Computed values

When monoclinic V$_5$Se$_2$S$_6$ in No. 12 is calculated with r²SCAN, the shear modulus is 48 GPa and the Young's modulus is 118 GPa.
We ran HSE06 on monoclinic K$_2$CaP$_2$O$_6$ in No. 12 and found that its calculated band-gap energy is 6.57 eV.
When monoclinic ScZr$_2$N$_3$ in No. 12 is calculated with the RPA on the bulk modulus (on r2SCAN's orbitals), the RPA bulk modulus is 249 GPa.
We ran r²SCAN on trigonal CsCu$_3$O$_2$ in No. 164 and found that its average discharge voltage to a 1.5 V cutoff vs. Li metal is 1.99 V, its gravimetric Li capacity (1.5 V lower cut-off) is 201 mAh/g, its volume change on Li uptake down to 1.5 V is -6 % and its theoretical Cu redox share of the capacity, assuming full reduction is 100 %.